1. clean Si(001) 2×1, reaction GeH4(g) → GeH3* + H* (dissociative adsorption) at facing atoms of two dimer rows (bare Si and bare Si), 2.36 nm² supercell: r2SCAN+rVV10 zero-point correction to the activation barrier (from the adsorbed state) -0.01 eV, zero-point correction to the transition-state energy (relative to the separated reactants) 0.03 eV, zero-point correction to the adsorption energy before reaction 0.03 eV